Simulation summary

compound & space group & case & theory & result & observed \\
\hline
Fe7Ru2Si9 & No. 164 & element: Fe & r2SCAN, contact part & Bhf at Fe (Fermi contact term) 0.00 T & - \\
CuAlTe2 & No. 115 & carriers: electrons & PBEsol, with the gap widened to HSE06's & electronic dielectric constant with a scissor shift to the HSE06 band gap 8.2; static dielectric constant with the band gap corrected to the HSE06 value 9.8 & - \\
Bi2Ti2O7 & No. 46 & - & HSE06, on the structure from r2SCAN+rVV10 & ion-clamped dielectric constant from the HSE06 hybrid functional 5.86 & - \\
Y3Pt3InSb2 & Imm2 & (112) surface & DFT-r2SCAN & E_surf 1.22 J/m2 & - \\
V3O4 & No. 214 & - & DFT-r2SCAN & formation energy -2.50 eV atom⁻¹ & - \\
Ba2HfO4 & No. 139 & - & PBE0 & Eg (PBE0) 5.58 eV & - \\
NdAlO3 & No. 167 & - & r2SCAN+rVV10 & mass per unit volume 6.92 g/cc; energy above the convex hull of competing phases -104 meV per atom & density 7030 kg/m³ \\
Mo3O6F2 & No. 10 & NSP calculation & DFT-r2SCAN & calculated band gap Eg 0.00 eV & - \\
Zn3BeSi2O8 & No. 146 & - & first-order quasi-harmonic phonons in HSE06 (with r2SCAN's k-mesh correction) & mean atomic volume at 300 K from the HSE06 hybrid functional with lattice vibrations included 11.49 A^3/atom; fraction of the positive contribution to thermal expansion canceled by modes with negative Grüneisen parameters at 300 K (HSE06) 31 % & - \\
CsVSe2 & C2/c & - & DFT-r2SCAN & formation energy -1.18 eV atom⁻¹ & - \\
SiO(O2) & No. 15 & (22-1) face & DFT-r2SCAN & VBM depth below vacuum 8.09 eV & - \\
PtGeS & Pca21 & - & r2SCAN+D4 & V/N 16.9 A^3/atom & - \\
full-Heusler Sr2AuBi & - & temperature: 300 & Boltzmann equation in r2SCAN+rVV10 & average phonon linewidth-to-frequency ratio at 300 K from the Boltzmann transport equation with r2SCAN 12.03 % & - \\
Al4Si3O12 & No. 122 & temperature: 300 & Boltzmann equation in r2SCAN & κl,avg (300 K, phonon BTE, r2SCAN) 21.59 W m⁻¹ K⁻¹; lattice thermal conductivity along the least conductive direction at 300 K (r2SCAN) 16.4 W m⁻¹ K⁻¹; r2SCAN Boltzmann-transport lattice thermal conductivity anisotropy (highest/lowest direction) at 300 K 1.47; average phonon linewidth-to-frequency ratio at 300 K from the Boltzmann transport equation with r2SCAN 0.65 %; wave-like tunneling fraction of the lattice thermal conductivity at 300 K from the Boltzmann transport equation with r2SCAN 4.63 % & - \\
Sr3PbTe4 & No. 221 & (310) face & r2SCAN+rVV10 & E_surf 0.52 J/m2 & - \\
Y2MnCo3 & No. 166 & (01-15) face & DFT-r2SCAN & E_surf 1.43 J/m2 & - \\